First-principles data

1. amorphous InGaZnO4 of low density (5.53 g/cm³), O atom (bonded to 2 Ga and 1 Zn; 3.96 Å from the defect) at interstitial H (charge -1; as H on metal; nearest metals Zn at 1.6 Å, In at 2.0 Å, Zn at 3.2 Å, Zn at 3.3 Å and In at 3.7 Å): r²SCAN (remark: not checked against measurements; a learned potential made the glass; usually not the lowest form at this charge; without the cell's charged background, about 0.2 eV higher per unit of positive charge; with the core hole its sign may differ) O 1s BE shift (initial state only) vs. mean O BE of the defect-free film -0.15 eV, initial-state ΔBE(O 1s) vs. the same atom without the defect -0.14 eV